ordered GaP₀.₅Sb₀.₅ (C2/m); GGA-PBEsol; electronic density of states near the Fermi level (within about 0.4 eV) 0.393 states/eV per atom
CaAu₂Al (R-3m), Mg substituting for Ca (Mg_Ca), 1/8 substitution; r²SCAN; electronic density of states near the Fermi level (within about 0.4 eV) 0.414 states/eV per atom
La₅IrGa₂ (Pbam); vdW-DF; electronic density of states near the Fermi level (within about 0.4 eV) 1.116 states/eV per atom
Mo₃Zn (Pm-3n), Cd substituting for Zn (Cd_Zn), 1/8 substitution; optB88-vdW; electronic density of states near the Fermi level (within about 0.4 eV) 0.733 states/eV per atom
Zr₅Sb₄ (P6₃/mcm); SCAN; electronic density of states near the Fermi level (within about 0.4 eV) 0.570 states/eV per atom
Y₄As₃Te (Pmmm); LDA; electronic density of states near the Fermi level (within about 0.4 eV) 0.249 states/eV per atom
Ag₅In₂Sn (Pmmm), neutral Ag vacancy defect (Vac_Ag) (site 3 of 4), 32-site supercell; HSE12s (remark: doubtful: the k-mesh, or the interpolation on it, may be too coarse); electronic density of states near the Fermi level (within about 0.4 eV) 0.287 states/eV per atom
BaIrPtS₄O₂ (C2); SCAN; electronic density of states near the Fermi level (within about 0.4 eV) 0.639 states/eV per atom